{"formula": "InGaZnO₄ with an amorphous structure", "case": "O atom (bonded to 1 In, 1 Ga and 1 Zn; 3.32 Å from the defect) at an O vacancy holding one H (charge +1; as H on metal; the missing O was bonded to 2 In and 2 Zn; nearest metals Zn at 1.9 Å, In at 2.0 Å, In at 2.4 Å, Zn at 2.5 Å and Zn at 3.8 Å)", "xc": "HSE06 on r2SCAN geometries", "remark": "such values missed their lab check; a learned potential made the glass; the sign means little, as η is near 1", "oxygen-17 quadrupolar coupling C_Q [MHz]": 4.09}